Calculated properties

PET-OMAD-S (machine-learned potential) run on Y3PtZn2 (space group P-3m1) finished: shear modulus (Hill average) = 35.23 GPa, Young's modulus (Hill average) = 92.30 GPa, elastic constant C11 = 133.4 GPa, elastic constant C12 = 61.61 GPa, elastic constant C13 = 48.76 GPa, elastic constant C33 = 144.1 GPa
GGA-PBEsol run on Zr6C5 (space group C2/m), Ge substituting for C (site 1 of 3), 1 in 15 finished: substitution energy = 2.55 eV
HSE run on hexagonal Cd3S2Te (space group P63mc, hexagonal), substitutional In impurity at the Cd site (In(Cd)) (next to 1 S and 3 Te), 1 in 18 finished: calculated widest gap near the Fermi level = 0.440 eV, calculated gap between filled and empty levels = 0.000 eV
HSE run on Sn2Rh, slab cut parallel to the (101) plane, about 11 Å thick, with Pb for the outermost Sn finished: density of states within about 0.2 eV of the Fermi level = 0.442 states/eV per atom
HISS run on K2NiF4-type Ca2SiO4 (space group I4/mmm), (001) surface, 17.4 Å film (remark: doubtful: it includes the strain energy of another functional's geometry) finished: surface energy = 0.85 J/m2
HSE run on tetragonal IrMnBaAs2 (space group I-4m2, tetragonal), (100) slab, 7.9 Å film (remark: not the ground state; doubtful) finished: spin polarisation near the Fermi level = 10.70 %
HSE run on rhombohedral ordered In0.5Al0.5O (space group R-3m, rhombohedral) finished: calculated gap between filled and empty levels = 0.085 eV
r²SCAN run on Mo2WSe4Te2, substitutional S impurity at the Se site (S(Se)) (site 2 of 4) in a sheet, 1 in 12 (remark: doubtful) finished: ionization energy = 5.58 eV
HISS run on Pd2Cu7 (space group P-31m), (11-20) surface, 6.8 Å film (remark: doubtful) finished: work function = 4.56 eV
GGA-PBEsol run on Sc4ZrRh (space group C2/m) finished: density of states within about 0.2 eV of the Fermi level = 0.963 states/eV per atom
HSE run on orthorhombic CuCo6Ti5 (space group Immm, orthorhombic), (001) slab, 6.0 Å film finished: work function = 4.62 eV
HSE run on monoclinic strontium pyroniobate (space group C2/m, monoclinic), (110) slab, 5.6 Å film finished: calculated smallest direct gap = 5.447 eV; vs experiment: bulk Sr2Nb2O7 (layered perovskite, Cmc21): band gap 3.9 eV
HSE03 run on rhombohedral InCdPS (space group R3m, rhombohedral), (11-20) slab, 6.2 Å film finished: ionization energy = 5.91 eV
PET-OMat-S (machine-learned potential) run on trigonal RhLiRb2H6 (space group P-3m1, trigonal) finished: elastic constant C44 = 3.89 GPa, Poisson's ratio (Hill average) = 0.235
r²SCAN run on orthorhombic Pb7SSe4Te2 (space group Fmm2, orthorhombic) (remark: doubtful: the k-mesh, or the interpolation on it, may be too coarse) finished: lattice constant a = 6.206 Å, lattice constant b = 6.305 Å
r2SCAN+D3(BJ) run on rhombohedral HfSeHBr (space group R3m, rhombohedral), 2D slab, 2 layers finished: hole mass (harmonic mean over directions) = 0.549 m_e
HSE run on RaCrS2, (001) film, about 9 Å thick (on the ordered crystal's own axes), with Se for the outermost S finished: net magnetic moment = 1.00 μB/atom
PET-MAD-S 1.6 (machine-learned potential) run on monoclinic Ge5Si (space group P21/m, monoclinic) finished: elastic Debye temperature = 337.2 K
PET-OMat-S (machine-learned potential) run on monoclinic Sn2AgCu5Sb2 (space group Pm, monoclinic) finished: shear modulus (Hill average) = 16.06 GPa, Young's modulus (Hill average) = 45.16 GPa, highest zone-centre vibration of the computed cell = 174.3 cm⁻¹, energy of mixing from Ag3SnSb and Cu3SnSb in the P21/m structure = 14.94 meV/atom, Poisson's ratio (Hill average) = 0.406, longitudinal speed of sound in a polycrystal = 3.499 km/s
PET-MAD-S 1.6 (machine-learned potential) run on monoclinic W5MoBa2Se6 (space group Pm, monoclinic) finished: volume = 22.8 Å³/atom
DFT-LDA run on orthorhombic MnSbSe2Br (space group Pnma, orthorhombic) (remark: not the ground state) finished: largest spin moment on one atom = 4.532 μB
r²SCAN run on orthorhombic ordered NbAs0.25P0.75 (space group Pmm2, orthorhombic), substitutional Ti impurity at the Nb site (Ti(Nb)) (site 1 of 6), 1 in 16 finished: lattice constant a = 3.359 Å, lattice constant b = 6.731 Å, lattice constant c = 11.55 Å, mean distance from the doped site to its 6 nearest neighbours = 2.537 Å, change in volume per atom = -0.166 %
PET-OMat-S (machine-learned potential) run on rhombohedral Al8Mn5 (space group R3m, rhombohedral), substitutional Co impurity at the Al site (Co(Al)) (next to 8 Al and 4 Mn), 1 in 16 finished: substitution energy = -0.37 eV
HSEsol run on tetragonal ordered Hf0.75Ti0.25N (space group P4/mmm, tetragonal), substitutional C impurity at the N site (C(N)) (next to 2 Hf and 4 Ti), 1 in 16 finished: density of states within about 0.4 eV of the Fermi level = 0.268 states/eV per atom